Calculated properties

Task: estimate the scalar-relativistic r2SCAN result for an isolated pair of neutral Sc and Pd atoms (lowest electronic state found, positive if the Pd end is positive).
Answer: dipole moment (1.2 Å apart) -4.39 D, dipole moment (1.3 Å apart) -4.20 D, dipole moment (1.4 Å apart) -0.86 D, dipole moment (1.5 Å apart) -1.02 D, dipole moment (1.6 Å apart) -1.14 D and dipole moment (1.8 Å apart) -1.43 D

Task: estimate the r2SCAN+rVV10 result for a freestanding (10-10)-oriented film of wurtzite ZnO (P63mc, 6 cation layers thick) (lattice relaxed parallel to the surface, original as-cut areas, both faces bare) (remark: not checked against measurements).
Answer: polar displacement in the film's middle as a share of the bulk's (along the bulk's direction) 102 %, polar displacement of the cations relative to the anions in the film's middle (in-plane magnitude) 0.636 Å and polar displacement of the cations relative to the anions in the film's middle (out-of-plane magnitude) 0.000 Å

Q: What does r2SCAN+rVV10 give for non-polar orthorhombic (Pbcn) HfO2 with Ti on 12.5% of the cation sites (stress-free, one quasi-random Hf28Ti4O64 cell)?
A: The effective coordination number of Ti is 5.6, the mean bond length of Ti is 1.967 Å, the effective coordination number of Hf is 5.8, the mean bond length of Hf is 2.077 Å, the effective coordination number of O is 2.9 and the mean bond length of O is 2.060 Å.

Task: estimate the ωB97X-D3(BJ) result for the gas-phase reaction Si(CH3)3(OCH3) + Si(NH2)4 → Si(CH3)3(NHSi(NH2)3) + CH3OH (second reactant: a molecular model of an amino group; surface modeled: silicon nitride).
Answer: Si-O distance (reacting bond in the first reactant) 1.66 Å, Si-O Mayer bond order (reacting bond in the first reactant) 1.12, Hirshfeld charge on the Si in the first reactant 0.43 e, H-N distance (reacting bond in the second reactant) 1.01 Å and H-N Mayer bond order (reacting bond in the second reactant) 0.95

Q: What does TASK give for missing O atom with H added, near the boundary of amorphous Al2O3 on amorphous In3GaZn2O8 (0.4 angstroms inside the In3GaZn2O8 (amorphous) from interface 1) (remark: one site in one model; the glass itself may hold the carrier; the passivant doesn't stay bonded at the defect; its depth differs with its charge; the same calculation in HSE06 missed its lab check)?
A: The transition level above valence band of amorphous In3GaZn2O8 (+3/+1) is 1.54 eV.

Task: estimate the r2SCAN-D4//ωB97X-D3(BJ) result for the gas-phase dissociative electron attachment e⁻ + LaCl3(NH3) → LaCl2(NH3) + Cl⁻ (remark: not checked against measurements).
Answer: thermochemical threshold energy at 0 K 1.92 eV

Task: estimate the r2SCAN-D4//ωB97X-D3(BJ) result for the gas-phase dissociative ionization e⁻ + BHEt2 → BHEt + C2H5⁺ + 2 e⁻ (remark: not checked against measurements).
Answer: thermochemical threshold energy at 0 K 12.23 eV

Q: What does RPBE on rescaled r2SCAN geometries give for a freestanding [110]-oriented nanowire, 0.57 nm in diameter, of RuAl (Pm-3m) (8 atoms/cell, cell formula Al4Ru4) (remark: functionals differ widely on its moments; its moments gain little, and may vanish with more k-points)?
A: The largest atomic magnetic moment is 0.27 μB, the lowest atomic magnetic moment (negative if opposed to the largest) is -0.01 μB and the net sum of the atomic magnetic moments (per 8-atom cell) is 0.74 μB.

Q: What does r2SCAN+rVV10 give for the reaction O-SiH3* + NH2 → O-SiH2* + NH3 (hydrogen abstraction by a radical; following O-H* + SiH3(NiPr2) → O-SiH3* + HNiPr2; the grafted Si is bonded to one O of the surface) on α-cristobalite SiO2(101) surface with 4.9 single silanol groups/nm² (computational cell spanning 1.63 nm^2)?
A: The calculated gap of the thin slab with its surface states (before the step) is 6.59 eV, the calculated gap of the thin slab with its surface states (at the transition state) is 2.48 eV and the calculated gap of the thin slab with its surface states (after the step, with any gaseous product gone) is 2.54 eV.

Task: estimate the HSE06 (relaxed in HSE06) result for V_O defect in amorphous Ga-Zn oxide, Ga/Zn = 1/2 (sample #6, 156 atoms) (remark: a learned potential made the glass; not checked against measurements).
Answer: long-range migration barrier from the deepest site (charge +2) 1.16 eV

Q: What does harmonic transition-state theory on rev-vdW-DF2 give for CH3C(C)CH2* dissociation to CH3C(C)CH* + H* at the (110) surface of molybdenum (remark: this method missed its lab check on barriers)?
A: The log10 of the forward rate constant in s⁻¹ (200 °C) is 9.9, the log10 of the forward rate constant in s⁻¹ (300 °C) is 10.5, the log10 of the forward rate constant in s⁻¹ (400 °C) is 11.0 and the log10 of the backward rate constant in s⁻¹ (300 °C, per site at unit coverages) is 4.4.

Q: What does r2SCAN+rVV10 give for wurtzite AlN alloyed with Mg and Zr at 16.7% and 16.7% of the cation sites, respectively ((0001) layer biaxially strained by +2%, one Al32Mg8Zr8N48 quasirandom cell, no configurational averaging) (remark: this method missed its lab check)?
A: The electromechanical coupling kt² is 28.4 %.

Task: estimate the rev-vdW-DF2 result for *CH3C(CH2)OH → *CH3C(CH)OH + *H on the Al/Rh-terminated RhAl(110) facet (remark: this method missed its lab check).
Answer: activation barrier from the adsorbed reactant 0.46 eV and energy of the transition state relative to the gas-phase reactant -0.64 eV

Task: estimate the optB86b-vdW result for an antiparallel-stacked heterobilayer of PtS2 atop GaS with the stacking sequence AbbA BaC (sites labeled bottom to top, uppercase for anions and lowercase for cations, strained to the same lattice parameter) (remark: not checked against measurements).
Answer: electrostatic potential step (vacuum above minus below) -107.4 mV, interlayer shear mode of rigid layers 15.2 cm-1 and interlayer breathing mode of rigid layers 30.4 cm-1

Task: estimate the DFT (r2SCAN) result for an O atom (of a hydroxyl; neighbours Ga at 1.86 Å (which has 5 O), In at 2.17 Å (6 O); H at 1.035 Å; 1.03 Å from the defect) at interstitial H (charge +1; as a hydroxyl; nearest metals Ga at 2.3 Å, Zn at 2.6 Å, In at 2.8 Å, In at 2.9 Å and In at 3.0 Å) in am-InGaZnO4 (remark: not checked against measurements; a learned potential made the glass; includes a lasting rearrangement of the glass; without the cell's charged background, about 0.2 eV higher per unit of positive charge; with the core hole its sign may differ).
Answer: initial-state O 1s binding-energy shift (relative to its element's mean in the defect-free film) 0.04 eV and initial-state O 1s binding-energy shift (relative to the same atom without the defect) 0.31 eV

Task: estimate the RPBE//rev-vdW-DF2 result for the reaction RuO(EtCp)* → RuO* + (EtCp)* on Ru(0001) (remark: DFT didn't follow the whole path).
Answer: activation barrier from the adsorbed reactant 1.78 eV

Task: estimate the transition-state theory on optB88-vdW//r2SCAN+rVV10 result for Mo(CO)6 adsorbed on a full inhibitor layer of iodoethane (bound by EtI + H* → C2H5* + HI; 4.5 per nm²), less one molecule per cell, on OH-terminated amorphous Al2O3 (7.2 OH nm⁻²) (1.11 nm² periodic slab model) (remark: not checked against measurements; one patch of a glass that a learned potential made; the slab has a lower form; with estimated vibrations).
Answer: Arrhenius activation energy of molecular desorption (250 °C) 0.63 eV, log10 of the rate constant of molecular desorption in s⁻¹ (150 °C) 8.9, log10 of the rate constant of molecular desorption in s⁻¹ (250 °C) 10.3 and log10 of the rate constant of molecular desorption in s⁻¹ (350 °C) 11.3

Task: estimate the r2SCAN+rVV10 result for one W atom adsorbed on a freestanding 1H-MoS2 monolayer bearing one upper-surface V_S, at 2% biaxial tension (at the highest point of the minimum-energy path through the sheet).
Answer: height above the sheet's mid-plane -0.21 Å, Bader charge of W 1.11 e, Hirshfeld moment of W 0.05 μB, net spin moment 0 μB, shortest W-S distance 2.36 Å and shortest W-Mo distance 2.42 Å

Task: estimate the DFT (r2SCAN) result for ZrBe2 (P6/mmm) (remark: not checked against measurements; the lattice has imaginary phonons at 295 K in one or more functionals).
Answer: share of the projected density of states at the Fermi level (Zr s orbitals) 1 %, share of the projected density of states at the Fermi level (Zr p orbitals) 3 %, share of the projected density of states at the Fermi level (Zr d orbitals) 72 %, share of the projected density of states at the Fermi level (Be s orbitals) 2 % and share of the projected density of states at the Fermi level (Be p orbitals) 21 %

Task: estimate the rev-vdW-DF2 result for the reaction Co(tmeda)Cl2(g) + 6 SiHCl3(g) → CoSi(s) + tmeda(g) + 5 SiCl4(g) + 3 H2(g) (tmeda: tetramethylethylenediamine) (remark: this method missed its lab check, putting depositions too far uphill).
Answer: electronic reaction energy -2.07 eV, reaction free energy with each gas at 1 bar (200 °C) -2.85 eV, reaction free energy with each gas at 1 bar (300 °C) -2.97 eV and reaction free energy with each gas at 1 bar (400 °C) -3.09 eV

Q: What does PBEsol on rescaled r2SCAN geometries give for interstitial C in TiAl (P4/mmm) (most stable site, C next to 2 Al and 4 Ti, C taken from diamond) (remark: not checked against measurements; run without spin, though r2SCAN would give the crystal moments)?
A: The solution energy (without zero-point energy) is -0.76 eV.

Task: estimate the ωB97M-V//ωB97X-D3(BJ) result for the gas-phase dissociative ionization e⁻ + AlMe2(PH3) → AlMe2 + PH3⁺ + 2 e⁻ (remark: not checked against measurements).
Answer: thermochemical threshold energy at 0 K 10.17 eV

Q: What does r2SCAN+rVV10 give for wurtzite GaN alloyed with Zn and Mo at 6.25% and 2.08% of the cation sites, respectively (no applied stress, one SQS realization with cell contents Ga44Zn3MoN48, uniformly poled (one domain)) (remark: this method missed its lab check)?
A: The piezoelectric constant d33 is 2.9 pm/V, the piezoelectric constant d31 is -1.5 pm/V, the piezoelectric constant d15 is -3.2 pm/V and the piezoelectric constant d33,f of a clamped film (along c) is 2.09 pm/V.

Q: What does hybrid DFT (HSE06) give for the (V_{O}–Al_{Hf}) defect complex in baddeleyite-type HfO2 (charge 0, spin 1/2, on the O site with 3 Hf at a mean 2.08 Å, about C1 symmetry, nucleus: O with 1 Al at 1.84 Å and 2 Hf at 2.04 to 2.14 Å, 4.02 Å from the atom with the most spin)?
A: The principal ¹⁷O hyperfine value (smallest in size) is -9.80 MHz, the principal ¹⁷O hyperfine value (middle in size) is -9.85 MHz, the principal ¹⁷O hyperfine value (largest in size) is -14.2 MHz and the core-polarization part of the isotropic ¹⁷O hyperfine coupling is 0.88 MHz.